Calculated properties

With r²SCAN, we obtain for Y₂MgN [P6₃/mmc] a formation energy per atom of -0.9 eV per atom. Calculations on CsH₂N [Cm] (under biaxial strain of -1% in the (100) plane) with r²SCAN yield a volume of 19 A^3/atom. With r²SCAN, we obtain for In3GaSbAs3 [Amm2] (+1.2% biaxial strain in the (100) plane) a volume of 29 A^3/atom. With r²SCAN, we obtain for calcium pyrotantalate [Fd3̄m] (under uniaxial strain of -4.5% in the [111] direction) a strain energy Es of 24.12 meV atom⁻¹ and a uniaxial stress (tension positive) of -13.22 GPa. Calculations on ordered AlAs₀.₇₅Sb₀.₂₅ [R3m] with AM05 (remark: doubtful: it includes the strain energy of another functional's geometry) yield a formation energy per atom of -0.3 eV per atom. Calculations on ordered CdBeS₀.₅Se₁.₅ [P3m1] with SevenNet-0 (machine-learned potential) yield a volume of 22 A^3/atom. With MS0, we obtain for MnNb₂ [I4/mcm] a DOS near EF (about ±0.4 eV) of 1.018 states/eV per atom, a spin polarization P close to the Fermi level of -8.49 % and a maximum atom-resolved spin moment of 1.597 Bohr magnetons. Calculations on Ga₃Al₂N₄P [Imm2] with HSE06 yield a calculated bandgap of 0.9 eV. With PBEsol, we obtain for MoTi₃N₂ [Imm2] a bulk elastic modulus of 203 GPa. With r²SCAN, we obtain for InV₃ [Pm3̄n] (at a pressure of 6 GPa) a lowest zone-center optical phonon frequency (negative if imaginary) of 81.97 cm⁻¹. Calculations on GaFeMn₄ [C2/m] with r²SCAN (remark: doubtful) yield a DOS near EF (about ±0.4 eV) of 0.630 states/eV per atom, a spin polarization P close to the Fermi level of -11.70 % and a maximum atom-resolved spin moment of 3.758 Bohr magnetons. Calculations on CuPdTi₆ [Pm3̄] with HSE06 (remark: doubtful: it includes the strain energy of another functional's geometry) yield a formation energy per atom of -0.2 eV per atom. With r²SCAN, we obtain for Sn₃AsO₄F₃ [R3] a formation energy per atom of -1.8 eV per atom. With LDA, we obtain for W7Ge [Pm-3] (remark: doubtful: it includes the strain energy of another functional's geometry) a formation energy per atom of 0.2 eV per atom. With PBEsol, we obtain for Sn2HfGeN4 [Cm] (+2% uniaxial strain along [010]) a volume of 15 A^3/atom. With r²SCAN, we obtain for Mn₃VGe₂C₂ [P3m1] a lattice parameter a of 2.980 Å, a lattice parameter c of 11.78 Å, a ρ of 7.058 g/cm3 and an average nearest-neighbor distance ⟨dNN⟩ of 2.145 Å.